crystal; symmetry; case; theory; remark; result
HfO2 (polar orthorhombic Pca2₁) doped with Sb on 18.8% of the cation sublattice and charge-balanced by vacancies on 4.69% of O sites; -; fully relaxed (zero stress), one Hf26Sb6O61 SQS realization, single ferroelectric domain, Voigt axes 1 ∥ long lattice vector and 3 ∥ P counted from fluorite; DFT-PBEsol; not checked against measurements; "piezoelectric strain constant d33 -2.3 pm/V; piezoelectric strain constant d31 -6.8 pm/V; piezoelectric strain constant d32 -3.6 pm/V; piezoelectric strain constant d15 -13.3 pm/V; piezoelectric strain constant d24 5.4 pm/V; effective thin-film piezoelectric constant d33,f, clamped in plane, along c -4.95 pm/V"
the reaction SiClCH3* → CH3* + SiCl* on Si-terminated NbSi2(10-12); -; -; RPBE//rev-vdW-DF2; not checked against measurements; ΔE_rxn (species adsorbed separately) -0.35 eV
gas-phase ion-pair formation e⁻ + 4-CF3C6H4NH2 → C7H4F3⁺ (SMILES FC(F)(F)c1cc[c]cc1) + NH2⁻ + e⁻; -; parent molecule: 4-(trifluoromethyl)aniline; PBE0-D3(BJ)//ωB97X-D3(BJ); not checked against measurements; 0 K thermochemical threshold energy 12.67 eV
InAs:Cd (F-43m, [Cd] = 1.1×10²¹ cm⁻³, 6.25% of the In sublattice); -; neutral dopants in a periodic supercell, lattice constants fixed at the undoped r2SCAN+rVV10 values, without SOC; TASK on r2SCAN geometries; the same calculation in HSE06 missed its lab check; "optical bandgap increase with EF lowered rigidly in the undoped host bands to give the same hole count 0.574 eV; optical hole mass with EF shifted rigidly in the undoped host bands to give the same hole count 0.484 mₑ; ħω_p (unscreened, undoped host in the RBA, equal hole density) 1.78 eV"
aqueous-phase Si-C bond scission by acidic hydrolysis (H3O⁺) in the Si(OH)3-CH2SiH3 cluster model of SiC or SiCO; -; 1 M etchant, +4 explicit H2O, direct reaction, no adduct formed; PBE0-D3(BJ)/SMD//B3LYP-D4; "this method missed its lab check; probably too high, as the hydronium must stay beside the bond"; "ΔGRC relative to isolated reactants (T = 25 °C) 16.1 kJ/mol; G_rel of the first TS (H transfer) at 25 °C, referenced to the free reactants 151.2 kJ/mol; free energy of the intermediate before bond cleavage with respect to the isolated reactants at 25 °C 127.2 kJ/mol; Gibbs energy of the second transition state relative to the separated reactants (Si-O forms, Si-C breaks and H transfer, 25 °C) 147.3 kJ/mol; G(product complex) − G(separated reactants) at 25 °C -48.8 kJ/mol"
Cu; Fm-3m, no. 225; free-standing (110) nanofilm (thickness 0.25 nm), 2 monolayers; RPBE on rescaled r2SCAN geometries; this method missed its lab check on elements' work functions; Φ 4.09 eV
reaction Ir(EtCp)* + H* → Ir* + EtCpH* on Ir(111); -; EtCpH: 1-ethylcyclopentadiene; RPBE//rev-vdW-DF2; "the path may rise further; only an estimate, as no saddle converged"; activation barrier with respect to the separately adsorbed reactants 2.45 eV
the reaction Al(CH3)3Cl* + NiCl* → Al(CH3)2Cl* + Ni(CH3)Cl* on Al/Ni-terminated NiAl(110); -; -; harmonic transition-state theory on rev-vdW-DF2; "this method missed its lab check on barriers; the path may rise further; only an estimate, as no saddle converged"; "log₁₀(k1/s⁻¹), forward step, per site with θ = 1 for each adsorbed reactant, T = 200 °C 9.4; log₁₀(k1/s⁻¹), forward step, per site with θ = 1 for each adsorbed reactant, T = 300 °C 10.1; log₁₀(k1/s⁻¹), forward step, per site with θ = 1 for each adsorbed reactant, T = 400 °C 10.5; log10 of the reverse rate constant in s⁻¹ at 300 °C, per site at unit coverages 2.0"